According to vdW-DF-cx, Co2NiPd2Si10 (space group Immm) (remark: doubtful: it includes the strain energy of another functional's geometry) has a ΔHf of -0.34 eV atom⁻¹.
According to HSE, TiWO5 (space group Pmm2) (remark: doubtful: it includes the strain energy of another functional's geometry) has a ΔHf of -2.48 eV atom⁻¹.
At the mBEEF level, PtPd3Nb6Ta6 (space group R3) (remark: doubtful: it includes the strain energy of another functional's geometry) shows a ΔHf of -0.27 eV atom⁻¹.
According to GGA-PBEsol, RuVTe3 (space group R-3) has a ΔHf of -0.22 eV atom⁻¹.
According to SevenNet-l3i5 (machine-learned potential), yttrium(III) telluride (Y2Te3) (space group Fddd) has a ΔHf of -1.45 eV atom⁻¹.
According to SevenNet-l3i5 (machine-learned potential), Li4BaAs2 (space group R-3m) has a ΔHf of -0.86 eV atom⁻¹.
At the OFR2 level, MnCrVSi (space group F-43m) (remark: doubtful: it includes the strain energy of another functional's geometry) shows a ΔHf of -0.41 eV atom⁻¹.
At the SevenNet-0 (machine-learned potential) level, Cs2Sn2O3 (space group R-3m) shows a ΔHf of -1.45 eV atom⁻¹.